Simulation summary

ZnCu2SiSe2S2 (P1, No. 1); DFT (r2SCAN); G 35 GPa; E-modulus 91 GPa
Cr2AgTe4 (Fd-3m, No. 227); DFT (r2SCAN); magnetic moment 0.80 Bohr magnetons per atom
Y4NiGa3 (Pmm2); DFT (r2SCAN); maximum magnetic moment on an individual atom 0.11 μB; saturation magnetization 0.02 T; magnitude of the spin polarisation of the Fermi-level density of states 1 %; magnetic energy difference ΔE = E_other − EFM (lowest-energy other order) 6 meV per magnetic atom
HgAg2SiTe4 (I-42m, No. 121); HSE06 with independent particles; ion-clamped IPA dielectric constant computed on HSE06 bands 9.00; HSE06 absorption coefficient at 248 nm 90.64 per μm
HfSc2N3 (Immm, No. 71); DFT (r2SCAN); magnetic moment 0.00 Bohr magnetons per atom
AlPd6Se2 (I4mm, No. 107); phonons alone in r²SCAN, at 300 K; r2SCAN electron mean free path at 300 K 3.2 nm
RhMg3Y (P21/m, No. 11); DFT (r2SCAN); cell volume per atom 21.8 Å³ per atom
Au2Ag6Pd3 (P-1, No. 2); DFT (r2SCAN); E_f -0.09 eV/atom
Ni3SrGe2 (P63/mmc, No. 194); r²SCAN, from the Fermi surface; average plasma frequency ωp 4.86 eV
W4Nb (R-3m, No. 166), (10-10)-oriented surface; DFT (r2SCAN); work function Φ 4.12 eV
Ir2Ru (Immm, No. 71); DFT (r2SCAN); magnetic moment 0.00 Bohr magnetons per atom
gamma-MoC; DFT (r2SCAN); r2SCAN resistivity of a square wire of width 8 nm at 300 K, including any spin-orbit correction 22.3 micro-ohm cm; Drude relaxation time at 300 K (r2SCAN, with any spin-orbit correction) 33.4 fs; r2SCAN Ziman electron-phonon resistivity at 77 K, SOC-corrected where applicable 0.33 micro-ohm cm; ħω_p (r2SCAN, incl. any SOC correction) 4.17 eV; r2SCAN phonon-limited temperature coefficient of resistivity α at 300 K with any correction for spin-orbit coupling 0.543 % per K; maximum-to-minimum directional resistivity ratio from r2SCAN with any spin-orbit coupling correction 1.30